Simulation summary

Q: What does MEAM (force field) give for Fe2Mn [P-3m1] (remark: not the ground state)?
A: The bulk modulus is 160 GPa.

Q: What does rVV10 give for ordered In0.5Ga0.5Se [P6_3mc]?
A: The bulk modulus is 29 GPa.